Simulation summary

1. MnNBr (P-6m2): LDA+U (remark: not the ground state) theoretical band gap 0.47 eV
2. Ti3Te4 (C2/m), biaxially strained by +0.5% in the (001) plane: GGA-PBE theoretical band gap 0.00 eV
3. CdZnW2O8 (P2), -3% [010] uniaxial strain: HSE06@PBE theoretical band gap 4.77 eV
4. MgZnO2 (P3m1): DFT-LDA theoretical band gap 1.94 eV [measured: Mg0.5Zn0.5O (alloy): band gap = 4.5 eV (film)]
5. Ir2CoAl3 (C2/m), +1.2% [010] uniaxial strain: r2SCAN meta-GGA theoretical band gap 0.00 eV
6. Ti2InN (P6_3/mmc), under 6 GPa pressure: GGA-PBEsol theoretical band gap 0.00 eV [measured: Ti2InN (Cr2AlC type, P63/mmc) at ambient pressure: band gap = 0 eV (a metal, no gap)]
7. PbSnTi2O6 (P4/mmm), lattice parameters set to PbSnZr2O6 values: GGA-PBEsol theoretical band gap 1.42 eV
8. Cd2GaTaBi4 (Pmm2): rev-vdW-DF2 theoretical band gap 0.00 eV
9. Hf2ZrTiO8 (I-42m), +2% [110] uniaxial strain: HSE06 hybrid DFT theoretical band gap 5.01 eV
10. Hf3S4Se2 (P-3m1), biaxially strained by +1.5% in the (0001) plane: DFT-LDA theoretical band gap 0.48 eV
11. MgZnSe2 (R3m): GLLB-SC theoretical band gap 2.96 eV
12. Ir3NiSi8 (Pmmm): LAK theoretical band gap 0.00 eV